DFT results

formula	system	theory	remark	energy relative to the preferred form with site symmetry mmm [eV]	mean NN distance dNN of W [angstrom]	d_min(W–NN) [angstrom]	maximum W–ligand bond length [angstrom]	W displacement from the substitutional site [angstrom]
rutile GeO₂ (P42/mnm) containing 1.5×10²¹ cm⁻³ substitutional W on Ge sites (4.17% site fraction)	periodic array of neutral dopants, at the undoped r2SCAN lattice, a competing form, site symmetry mmm	r²SCAN	not checked against measurements	0.230	1.964	1.948	1.972	0.00